DFT results

| compound | space group | method | AMSET-calculated electron mobility μe at 900 K [cm²/Vs] | AMSET-calculated power factor (PF) at 900 K, maximised over electron concentration [μW/(cm K²)] | Seebeck coefficient calculated with AMSET at 900 K and an electron concentration of 10¹⁹ cm⁻³ [uV/K] | peak n-type ZT at 900 K with an assumed lattice thermal conductivity | AMSET electron mobility along the second-best axis at 900 K [cm²/Vs] | polar optical phonon scattering rate of electrons in the pure crystal at 900 K [per ps] |
|---|---|---|---|---|---|---|---|---|
| PbSnO3 | R-3 | AMSET without the carriers' screening of phonons (r2SCAN's bands fitted to HSE06's, with spin-orbit coupling) | 2 | 7.0 | -570 | 0.53 | 2 | 668.4 |
| In2Zn3Te6 | R3 | AMSET without the carriers' screening of phonons (r2SCAN's bands fitted to HSE06's, with spin-orbit coupling) | 62 | 13.3 | -270 | 0.48 | 76 | 100.6 |
| Bi3Mo2AsO12 | P1 | AMSET without the carriers' screening of phonons (r2SCAN's bands fitted to HSE06's, with spin-orbit coupling) | 1 | 1.7 | -529 | 0.14 | 0.0 | 1265.5 |
| ilmenite-type VCuO3 | R-3 | AMSET without the carriers' screening of phonons (r2SCAN's bands fitted to HSE06's, with spin-orbit coupling) | 2 | 13.9 | -650 | 1.02 | 2 | 209.3 |
| BiSrO3 | P2_1/c | AMSET without the carriers' screening of phonons (r2SCAN's bands fitted to HSE06's, with spin-orbit coupling) | 12 | 7.0 | -347 | 0.38 | 11 | 333.7 |
| Al2Cu2TeSe3 | C2 | AMSET without the carriers' screening of phonons (r2SCAN's bands fitted to HSE06's, with spin-orbit coupling) | 112 | 8.5 | -235 | 0.54 | 113 | 66.7 |
| KMgBO3 | P213 | AMSET without the carriers' screening of phonons (r2SCAN's bands fitted to HSE06's, with spin-orbit coupling) | 4 | 1.8 | -350 | 0.14 | 4 | 770.9 |
| MgBaO2 | P3_121 | AMSET without the carriers' screening of phonons (r2SCAN's bands fitted to HSE06's, with spin-orbit coupling) | 5 | 1.9 | -327 | 0.15 | 5 | 642.1 |
| AgCsCl4 | C2/c | AMSET without the carriers' screening of phonons (r2SCAN's bands fitted to HSE06's, with spin-orbit coupling) | 0.0 | 0.7 | -568 | 0.06 | 0.0 | 1321.0 |
| ZnMgO2 | P3m1 | AMSET without the carriers' screening of phonons (r2SCAN's bands fitted to HSE06's, with spin-orbit coupling) | 17 | 2.8 | -274 | 0.20 | 18 | 274.1 |
| MgSrBaP2 | Cmc2_1 | AMSET without the carriers' screening of phonons (r2SCAN's bands fitted to HSE06's, with spin-orbit coupling) | 9 | 9.2 | -417 | 0.52 | 6 | 303.0 |
| ZnMg4Se5 | R3m | AMSET without the carriers' screening of phonons (r2SCAN's bands fitted to HSE06's, with spin-orbit coupling) | 34 | 2.9 | -234 | 0.22 | 41 | 210.6 |
| Cu2Cd3P4O16 | P1 | AMSET without the carriers' screening of phonons (r2SCAN's bands fitted to HSE06's, with spin-orbit coupling) | 0.0 | 0.2 | -573 | 0.02 | 0.0 | 1643.3 |
| LaSrO2Br | Cmcm | AMSET without the carriers' screening of phonons (r2SCAN's bands fitted to HSE06's, with spin-orbit coupling) | 3 | 2.0 | -396 | 0.16 | 4 | 1206.2 |
| BiLa3O7 | Cmcm | AMSET without the carriers' screening of phonons (r2SCAN's bands fitted to HSE06's, with spin-orbit coupling) | 3 | 1.5 | -383 | 0.13 | 3 | 710.5 |
| Zn4CdSe5 | I-4m2 | AMSET without the carriers' screening of phonons (r2SCAN's bands fitted to HSE06's, with spin-orbit coupling) | 88 | 4.9 | -197 | 0.34 | 90 | 122.3 |